{"formula": "fresnoite (TiBa₂Si₂O₈)", "case": "(100) facet", "xc": "r2SCAN", "remark": "a learned potential puts a cut that couldn't be used 0.09 J/m² lower", "E_vac − E_CBM (semilocal DFT) [eV]": 2.16, "ionization potential (semilocal DFT) [eV]": 6.55}
{"formula": "BaMn3O6", "sg": "C2/m", "xc": "r2SCAN+U", "remark": "the magnetic order is undecided", "magnetization M [μB/atom]": 1.10}